First-principles data

Crystal & Space group & System & Method & Remark & Electron band mass [m0] \\
\hline
SnC7 & P-43m & - & LDA & doubtful & 0.48 \\
tetragonal AlNaTe₂ & I4/mcm, #140 & +3% uniaxial strain along [100] & PBE+D4 & - & 0.28 \\
K8SeS3 & Pm-3m & - & AM05 & - & 0.35 \\
trigonal Cd₂MgSe₆Zn₃ & P31m, #157 & +2.4% uniaxial strain along [1-100] & PBEsol & - & 0.10 \\